First-principles data

r²SCAN-D4/SMD//B3LYP-D4 run on aqueous cleavage of the Si-Si bond of Si(OH)-Si at a corner of a ten-atom cage cut from silicon and capped with H, as on a (111) face (a cluster model of silicon) by acid hydrolysis with H3O⁺, direct mechanism with no adduct intermediate, 3 additional explicit waters, etchant concentration 1 mol/L (remark: this method missed its lab check; the change with temperature is unreliable; probably too high, as the hydronium must stay beside the bond) finished: log10 of the Eyring rate per bond in s⁻¹ (80 °C, 1 mol/L of etchant) = -11.5, log10 of the Eyring rate per bond in s⁻¹ (160 °C, 1 mol/L of etchant) = -9.1
HSE06 hybrid DFT run on MgO (Fm-3m), Au on Mg's site, charge +1, spin 1, about Oh symmetry, nucleus: Mg with 6 O at 2.06 to 2.10 Å, 4.26 Å from the atom with the most spin, mean of 6 alike (remark: the isotropic part lacks core polarization) finished: isotropic ²⁵Mg hyperfine coupling a = -1.48 MHz, axial ²⁵Mg hyperfine coupling b (A∥ = a + 2b) = -0.29 MHz
r²SCAN on r²SCAN+rVV10 geometries run on free-standing ZrO₂ slab (parent phase: monoclinic P21/c, orientation: (001), cation layers: 6), 2×1 lateral cell (54 Å²), no adsorbates, 1 substitutional Ce at Zr sites, dopants in cation layer 1 from the surface (remark: the same calculation in r2SCAN+rVV10 missed its lab check) finished: segregation energy from the film's middle (negative if favorable) = -0.850 eV per Ce
PBEsol on r²SCAN geometries run on an extra Zn atom in amorphous Ti35Al15N50, relaxed from the largest voids, mean over sites (remark: not checked against measurements; a learned potential made the glass) finished: solution energy (against bulk Zn) = 1.06 eV
PBEsol on rescaled r²SCAN geometries run on TaP (I41md), free-standing 1.14 nm thick (001) film, 8 atomic layers, unlike faces with the top one Ta-terminated, with 9 F atoms/nm² adsorbed in an ordered layer on the top face, 300 K, current along the more conductive in-plane <100> axis (remark: not checked against measurements; for the clean film: functionals differ widely on its moments) finished: ratio to the clean film's ballistic conductance (along the same crystal direction) = 0.705
r²SCAN+rVV10 run on Si(111), with one H on each top Si atom, etch step (*Si)3SiH + Br(g) → (*Si)3Si• + HBr(g) (Br• taking H), 1.15 nm² cell (remark: not checked against measurements; without the halogen atom's spin-orbit coupling) finished: reaction energy (from the separated reactants to the separated products) = -0.51 eV
HSE06-D3//r²SCAN+rVV10 run on pyridine adsorbed on GaN(10-10), with one OH on each top Ga and one H on each top N, molecular adsorption, coverage 1.01 nm⁻² (remark: not checked against measurements) finished: adsorption energy (negative if bound) = -0.69 eV
RPBE//rev-vdW-DF2 run on CH₃CH₂I* → C₂H₅* + I* on Ru(0001) precovered with 2.9 tmm nm⁻², 1.02 nm² cell, tmm: trimethylenemethane (remark: not checked against measurements) finished: reaction energy (each species adsorbed separately) = 0.43 eV
rev-vdW-DF2 run on CH₃N(CH₂)CH₂CH₂N(CH₃)CH₃ adspecies on the Al termination of NiAl(100) (remark: this method missed its lab check) finished: formation energy (against CH4(g), NH3(g) and H2(g)) = 3.86 eV
r2SCAN meta-GGA run on oxygen-vacancy–sulfur complex near the interface of an amorphous HfO₂ film on amorphous SiO₂, z = 1.2 Å into amorphous HfO₂, with z = 0 at interface 1 (remark: one site in one model; a metastable level in HSE06; includes a wider rearrangement of the stack; the same calculation in HSE06 missed its lab check) finished: transition level above valence band of amorphous HfO2 (+3/+2) = 0.61 eV
r²SCAN+rVV10 run on lone Sr atom on free-standing trigonal-prismatic (1H) monolayer MoS₂ with two O replacing the stacked S pair of one column, at its adsorption site finished: Bader charge of Sr = 1.64 e, shortest Sr-O distance = 2.22 Å, shortest Sr-S distance = 2.88 Å, shortest Sr-Mo distance = 3.52 Å
r²SCAN with half a core hole run on reduced-density amorphous InGaZnO₄ (ρ = 4.75 g cm⁻³), O atom (of a hydroxyl; neighbours In at 2.13 Å (which has 5 O), In at 2.14 Å (6 O); H at 0.965 Å; 0.96 Å from the defect) at interstitial H (charge +1; as a hydroxyl; nearest metals In at 2.6 Å, In at 2.7 Å, Zn at 3.0 Å, Zn at 3.6 Å and Zn at 3.8 Å) (remark: such values missed their lab check; a learned potential made the glass) finished: shift of the onset of the O K-edge absorption (relative to the same atom without the defect) = 1.94 eV, shift of the centroid of the O K-edge absorption (relative to the same atom without the defect) = 1.41 eV
r²SCAN ΔSCF on r²SCAN+rVV10 geometries run on pristine (0001) facet of α-phase Al₂O₃, surface Al atom (bonded to 3 O, and to F of the adsorbate; 0.2 Å above the adsorbate-free surface's top heavy atom) beside intact adsorbed CH2F2, adsorbed at a surface density of 0.73 × 10¹⁴ per cm² (remark: its lab check passed, but had no case like this) finished: core-level Al 2p3/2 binding-energy shift (relative to the substrate's own line) = 0.27 eV, initial-state part of the Al 2p3/2 shift (relative to the substrate's own line) = -0.24 eV, final-state (screening) part of the Al 2p3/2 shift (relative to the substrate's own line) = 0.51 eV
RPBE//r²SCAN+rVV10 run on unmodified (001) face of monoclinic-phase HfO₂, etch step *HfBr2 + HBr(g) → *HfBr2-Br + H (on 1 O), where Br is shared with Hf (HBr splitting its H-Br bond; once the site has reacted with 2 HBr), simulation cell with a 1.06 nm² cross-section parallel to the surface (remark: not checked against measurements; other bonds change too; the product isn't quite the equation's; the surface is metastable, as it has a lower form) finished: reaction energy (from the separated reactants to the product) = -0.64 eV
RPBE molecular dynamics run on β-Si₃N₄(0001) (clean, reconstructed surface), one impact of a neutral 5 eV Cl atom, at normal incidence, lateral offsets 1.78 Å from N (0.8 Å down from the top) and 0.46 Å from Si (1.9 Å down from the top), surface at 0 K (remark: not checked against measurements; one trajectory, not a mean) finished: relaxed depth of the Cl that stays (below the host's highest atom, negative above it) = -1.2 Å, number of the slab's bonds left broken (between the atoms that remain, after relaxing) = 0.00
LAK on r²SCAN geometries run on a-In-Zn-O (cation ratio In:Zn = 5:1), O atom (bonded to 4 In; 3.11 Å from the defect) at an O vacancy holding two H (charge 0; as two H on metals; the missing O was bonded to 3 In; nearest metals In at 1.8 Å, In at 2.3 Å, In at 2.4 Å, In at 3.1 Å and In at 3.3 Å) (remark: such values missed their lab check; a learned potential made the glass) finished: quadrupole coupling C_Q of ¹⁷O = -2.54 MHz
optB88-vdW//rev-vdW-DF2 run on atomic H adsorbed on Si-terminated Mo3Si(110) precovered with 11.8 Si per nm², 1.35 nm² cell (remark: the same calculation in rev-vdW-DF2 missed its lab check on clean surfaces; the surface itself rearranges) finished: formation energy (against H2(g)) = -0.25 eV, change in adsorption energy from the clean surface (positive if weaker) = -0.23 eV
r²SCAN+rVV10 run on single Zr adatom at a close-packed step of fcc Co(100) (remark: this method missed its lab check on metal adatoms) finished: adsorption energy at the step's foot, from the free atom (negative if bound) = -6.458 eV
HSE06 hybrid DFT run on baddeleyite (zirconia), C_O-Cl_O associate, charge 0, spin 1/2, on the O site with 4 Zr at a mean 2.21 Å and the O site with 3 Zr at a mean 2.09 Å, about C1 symmetry, nucleus: Zr with 6 O at 2.09 to 2.23 Å, 1 C at 2.27 Å and 1 Cl at 3.24 Å, 2.27 Å from the atom with the most spin (remark: this charge is never the stable one; the isotropic part is numerically unsure by about 3 MHz; the isotropic part lacks core polarization) finished: isotropic ⁹¹Zr hyperfine coupling a = 7.82 MHz
HSE06 hybrid DFT run on SiO2 on Si(001), Si atom (bonded to 1 O at 1.59 Å and 2 Si at 2.29 to 2.40 Å; bonded to the added O; 0.7 Å into the Si from the interface) at a Si dangling bond (backed by three Si, a model of the Pb1 centre) with added O (charge +1; 0.8 Å into the Si from the interface) in a stack (remark: one small model of the interface; the defect has rebonded away from its first site) finished: intrinsic-atomic-orbital (IAO) charge of Si (ground state) = 0.75 e
rev-vdW-DF2 run on reaction SiH3Cl* → SiH2Cl* + H* on Si-terminated MnP-type RhSi(011) (axes b < a < c) precovered with 4.4 PF3 per nm², 1.58 nm² of surface per periodic cell (remark: not checked against measurements; an adsorbed state may be short-lived) finished: reaction energy (each species adsorbed separately) = -0.51 eV
r²SCAN+rVV10 run on α-cristobalite SiO₂(101) surface with 4.9 single silanol groups per nm², band of the Zn-O stretch of O bonded to Hf and Zn (mixed with the bend of OH bonded to Hf and Si; the lower in wavenumber of 2 such; one mode per cell) at the reacting site after the step Hf-O-H* + ZnEt2 → Hf-O-ZnEt* + C2H6 (earlier: HfCl4 binds at O-H and loses Cl as HCl, then H2O replaces the grafted group's Cl with OH, releasing HCl (three times)), cell covering 1.6 square nanometres (remark: the product may have lower forms; less sure, as it couples to atoms that were held) finished: share of the named motion in the band = 19 %
HSE06 ΔSCF on r²SCAN geometries run on zinc-blende GaAs (F-43m), C on As's site next to interstitial Li, charge 0, atom: C with 4 Ga at 2.08 to 2.10 Å and 1 Li at 2.21 Å, part of the defect (remark: such values missed their lab check; one k-point can split like atoms by about 0.3 eV) finished: core-level C 1s binding-energy shift (relative to C on As's site at charge -1) = 0.50 eV
ωB97M-V//ωB97X-D3(BJ) run on gaseous BMe2(NC4H8), name: dimethyl(pyrrolidino)borane finished: vertical ionization energy = 8.65 eV
LAK on r²SCAN geometries run on anatase TiO2 (I41/amd) with Sb on 6.25% of the Ti sites (1.8×10²¹ cm⁻³), periodic array of neutral dopants, at the undoped r2SCAN lattice, no spin-orbit coupling (remark: not checked against measurements) finished: Fermi level above the conduction band edge (undoped host with as many electrons in jellium) = 0.438 eV
PBEsol ΔSCF on HSE06+D3(BJ) geometries run on amorphous SiO2 on monolayer MoS2, O atom (bonded to 2 Si at 1.62 to 1.65 Å with an angle of 119°; 2.7 Å from the defect's centre; 6.0 Å into the amorphous SiO2 from the other interface) at an O vacancy (charge 0; 7.6 Å into the amorphous SiO2 from the interface) in a stack (remark: atoms' shifts narrowly missed their lab check; one small model of the interface) finished: core-level O 1s binding-energy shift (relative to the same atom without the defect) = -0.34 eV, initial-state part of the O 1s shift (relative to the same atom without the defect) = -0.07 eV, final-state (screening) part of the O 1s shift (relative to the same atom without the defect) = -0.27 eV
r²SCAN+rVV10//rev-vdW-DF2 run on elementary step CCC* → C2* + C* on the Al/Cu-terminated (101) surface of θ-CuAl₂ (remark: the same calculation in rev-vdW-DF2 missed its lab check; the surface itself rearranges) finished: activation barrier from the adsorbed reactant = 1.56 eV
RPBE on r²SCAN geometries run on Li at an Zr site in a-Ru₅₀Zr₅₀, averaged over sites (remark: not checked against measurements; a learned potential made the glass; only 1 site gave a value) finished: substitution energy (against bulk Li and bulk Zr) = 1.60 eV
DD-PBE0 on HSE06 geometries run on 2H-aluminum nitride, Ti_Al-Zr_Al associate, charge +1, spin 1/2, about Cs symmetry, nucleus: Al with 4 N at 1.88 to 1.93 Å, 3.0 Å from the atom with the most spin finished: quadrupole coupling eQVzz/h of ²⁷Al = 4.43 MHz, net spin on the atom (in its Voronoi cell) = 0.008 electrons
DFT-LDA run on polar orthorhombic Hf₀.₅Zr₀.₅O₂ (space group 29) with cation-site Ba at 3.12% and compensating O vacancies on 1.56% of the O sublattice, film constrained in plane to the (001) net of the polar phase, biaxially strained by -2%, own lowest-energy orientation, alloy modeled by one Zr₁₆Hf₁₅BaO₆₃ SQS (remark: not checked against measurements) finished: shortest edge of the pseudocubic cell = 4.899 Å, middle edge of the pseudocubic cell = 5.113 Å, longest edge of the pseudocubic cell = 5.236 Å
rev-vdW-DF2//r²SCAN+rVV10 run on MnCl2(10-14), reaction Mn(CNCH3)* + 2 Cl* → Mn vacancy + MnCl2(CNCH3)(g) at a top Mn atom (originally bonded to 5 Cl), 1.58 nm² cell (remark: not checked against measurements) finished: desorption energy of the etch product = 2.26 eV
DD-r²SCAN run on bixbyite In2O3 (Ia-3), Sn on In's site next to a vacancy of O, on the In site with 6 O neighbours at a mean 2.19 Å, net spin 0 μB at charge +3 and 1 μB at charge +2 (remark: one charge is never the lowest (negative U); the pair isn't bound at some charges; from an extrapolated curve; such barriers missed their lab check, and real ones can be far lower) finished: classical capture barrier from the configuration-coordinate curves (electron capture at charge +3) = 0.03 eV, Marcus capture barrier (electron capture at charge +3) = 0.01 eV